Simulation summary

tetragonal ZnF2(100)/anosovite-type Ta3N5(001) junction | r2SCAN+rVV10 | ideal work of separation: 1.18 J/m^2 | shortest distance across the interface: 1.96 Å | interfacial dipole: 1.29 eV
orthorhombic BaBr2(100)/monoclinic HfZrO4(001) [ferroelectric hafnia (100)] junction | r2SCAN+rVV10 | ideal work of separation: 0.650 J/m^2 | shortest distance across the interface: 2.73 Å | interfacial dipole: 0.114 eV
Fm-3m Cu(111) on R-3c InF3(0001) | r2SCAN+rVV10 (remark: this method failed a lab check: work of separation) | ideal work of separation: 0.717 J/m^2
cubic ZnTe(100)/stannite-type Cu2CdGeTe4(001) junction | r2SCAN+rVV10 | ideal work of separation: 0.913 J/m^2 | shortest distance across the interface: 2.56 Å | interfacial dipole: 0.560 eV
monoclinic ScAl3N4(010) [wurtzite (11-20)]/monoclinic AlGa3N4(010) [wurtzite (11-20)] junction | r2SCAN+rVV10 | ideal work of separation: 4.49 J/m^2 | shortest distance across the interface: 1.86 Å | interfacial dipole: -1.20 eV
rhombohedral NaYS2(0001)/cubic Na2S(111) junction | r2SCAN+rVV10 | ideal work of separation: 0.630 J/m^2 | shortest distance across the interface: 2.66 Å | interfacial dipole: -1.19 eV
cubic YMg(110)/zinc-blende BN(110) junction | r2SCAN+rVV10 (remark: this method failed a lab check: work of separation) | ideal work of separation: 1.63 J/m^2
trigonal BaMg2As2(0001)/α-CaF2(111) junction | r2SCAN+rVV10 | ideal work of separation: 0.499 J/m^2 | shortest distance across the interface: 2.04 Å | interfacial dipole: 0.836 eV
P2/c ScNbO4(010) on R-3m KLaTe2(10-14) | r2SCAN+rVV10 | ideal work of separation: 1.01 J/m^2 | shortest distance across the interface: 2.57 Å | interfacial dipole: -0.275 eV
pyrochlore Gd2Ti2O7(100)/monoclinic BiVO4(010) junction | r2SCAN+rVV10 | ideal work of separation: 1.28 J/m^2 | shortest distance across the interface: 2.11 Å | interfacial dipole: -0.460 eV
cubic AgBr(100)/cubic IrP3(100) junction | r2SCAN+rVV10 | ideal work of separation: 0.667 J/m^2 | shortest distance across the interface: 2.46 Å | interfacial dipole: -0.582 eV
hexagonal Hf(10-10)/orthorhombic Rb2ZnCl4(011) junction | r2SCAN+rVV10 (remark: this method failed a lab check: work of separation) | ideal work of separation: 1.26 J/m^2
cubic CsCl(100)/tetragonal Ba4As2O(001) junction | r2SCAN+rVV10 | ideal work of separation: 0.254 J/m^2 | shortest distance across the interface: 3.18 Å | interfacial dipole: 0.288 eV
Cmc21 ZrGeTe4(010) on R-3m Bi2Se3(0001) | r2SCAN+rVV10 | ideal work of separation: 0.189 J/m^2 | shortest distance across the interface: 3.35 Å | interfacial dipole: -0.0904 eV
orthorhombic AlInN2(100) [wurtzite (11-20)]/cubic ZnSe(110) junction | r2SCAN+rVV10 | ideal work of separation: 0.941 J/m^2 | shortest distance across the interface: 1.98 Å | interfacial dipole: 0.195 eV
orthorhombic FeSe2(101)/cubic SrO(100) junction | r2SCAN+rVV10 | ideal work of separation: 0.446 J/m^2 | shortest distance across the interface: 3.33 Å | interfacial dipole: 0.887 eV
P63/mmc Ti2InN(0001) on Fm-3m BaS(100), fit 2 | r2SCAN+rVV10 (remark: this method failed a lab check: work of separation) | ideal work of separation: 1.27 J/m^2
hexagonal SrCuAs(11-20)/tetragonal Rb2HgO2(110) junction, fit 2 | r2SCAN+rVV10 | ideal work of separation: 0.695 J/m^2 | shortest distance across the interface: 2.03 Å | interfacial dipole: 1.43 eV
monoclinic ZrS3(001)/half-Heusler YNiSb(110) junction | r2SCAN+rVV10 | ideal work of separation: 1.28 J/m^2 | shortest distance across the interface: 2.23 Å | interfacial dipole: 1.34 eV
cubic TmAu(111)/rhombohedral Al2O3(0001) junction | r2SCAN+rVV10 (remark: this method failed a lab check: work of separation) | ideal work of separation: 3.34 J/m^2
cubic Mo3Si(100)/cubic TiN(100) junction | r2SCAN+rVV10 | ideal work of separation: 2.11 J/m^2 | shortest distance across the interface: 2.33 Å | work function of the film minus that of the substrate: 1.19 eV
Li(110) deposited on TiN(001) | r2SCAN+rVV10 | ideal work of separation: 1.76 J/m^2 | W_ad (capped at 2γ_metal): 1.10 J/m^2 | contact angle θ: 0 ° | interfacial separation: 1.98 Å
cubic PbTe(111)/cubic GaAs(111)A junction, fit 3 | r2SCAN+rVV10 | ideal work of separation: 0.649 J/m^2 | shortest distance across the interface: 2.71 Å | interfacial dipole: -0.364 eV
high-temperature BaSiO3(001)/hexagonal InN(10-10) junction | r2SCAN+rVV10 | ideal work of separation: 1.41 J/m^2 | shortest distance across the interface: 2.16 Å | interfacial dipole: -1.47 eV
bct In(110)/hexagonal Ti3Se4(11-20) junction | r2SCAN+rVV10 | ideal work of separation: 0.723 J/m^2 | shortest distance across the interface: 2.84 Å | work function of the film minus that of the substrate: -0.333 eV
orthorhombic V6Si5(011)/tetragonal FePt(100) junction | r2SCAN+rVV10 | ideal work of separation: 3.40 J/m^2 | shortest distance across the interface: 2.32 Å | work function of the film minus that of the substrate: -0.0399 eV
P-4m2 Si3Ge(110) [diamond structure (100)] on P4/nmm Ba2OTe(001) | r2SCAN+rVV10 | ideal work of separation: 0.593 J/m^2 | shortest distance across the interface: 2.61 Å | interfacial dipole: 1.71 eV
NiAl(110) deposited on Sn-terminated Ti2SnC(0001) | r2SCAN+rVV10 | ideal work of separation: 2.00 J/m^2 | W_ad (capped at 2γ_metal): 2.00 J/m^2 | contact angle θ: 89.9 ° | interfacial separation: 2.43 Å
cubic SiGe(110)/cubic ThO2(110) junction | r2SCAN+rVV10 | ideal work of separation: 1.78 J/m^2 | shortest distance across the interface: 1.73 Å | interfacial dipole: 3.53 eV
hexagonal GaN(0001)A/hexagonal WSe2(0001) junction | r2SCAN+rVV10 | ideal work of separation: 0.610 J/m^2 | shortest distance across the interface: 2.82 Å | interfacial dipole: 0.459 eV
cubic CoAl2O4(110)/cubic GaAs(110) junction | r2SCAN+rVV10 | ideal work of separation: 1.24 J/m^2 | shortest distance across the interface: 1.92 Å | interfacial dipole: -0.172 eV
Pm-3n V3Sn(100) on P63/mmc Hf(10-10) | r2SCAN+rVV10 | ideal work of separation: 4.22 J/m^2 | shortest distance across the interface: 2.61 Å | work function of the film minus that of the substrate: -0.291 eV